With N12, we obtain for PbGeSeO6 (P312) (-1.5% uniaxial strain along [0001]) a mean atomic volume of 13 Å³ per atom.
With SevenNet-l3i5 (machine-learned potential), we obtain for Co2AgCu (P4mm) a mean atomic volume of 13 Å³ per atom.
Calculations on WCrPd6 (Pmm2) with PET-OMat-S (machine-learned potential) yield a mean atomic volume of 15 Å³ per atom.
With r2SCAN meta-GGA, we obtain for Sn2BiSbSe2S3 (Cm) a mean atomic volume of 28 Å³ per atom.